Q: What does DFT-PBEsol give for Al2 F6 Mo1 Na1 (Fm-3m) (on the lattice of NaMoTl2F6)?
A: The largest local magnetic moment (spin contribution) is 1.873 μ_B.

Q: What does r2SCAN+D3(BJ) give for S3 Se1 Te2 Ti3 (P31m)?
A: The minimum optical phonon frequency ω<sub>min</sub> at the Γ point (imaginary modes negative) is 100.5 1/cm.

Q: What does rSCAN give for Al2 Ge1 Se1 (I-42d) (+3% biaxial strain in the (001) plane, other dimensions held)?
A: The calculated min. direct gap is 1.570 eV.

Q: What does DFT (LDA) give for Ta2 W7 (P-3m1)?
A: The average DOS within approximately ±0.2 eV of the Fermi level is 0.360 states/eV per atom.

Q: What does DFT-PBEsol give for Al2 Lu1 Pd4 Y1 (P-6m2)?
A: The formation energy from the elements is -0.94 eV/atom.

Task: estimate the HSE06+BSE result for aluminum nitride (F-43m) (+1.5% biaxial strain in the (001) plane).
Answer: BSE refractive index at 589 nm 2.294
Measurements on unstrained AlN (P63mc) find a refractive index of 2.15 (infrared).

Q: What does PBEsol+U give for Cu3 Nb1 Se1 Te3 (R3m)?
A: The calculated min. direct gap is 1.514 eV.

Q: What does DFT-HSE06 give for Bi1 S2 Ti1 (P-6m2) (+1.8% shear strain between [11-20] and [0001])?
A: The average DOS within approximately ±0.2 eV of the Fermi level is 0.149 states/eV per atom, the spin polarization P close to the Fermi level is 9.49 %, the largest local magnetic moment (spin contribution) is 0.701 μ_B, the strain energy is 0.188 meV/atom and the tangential stress is 0.155 GPa.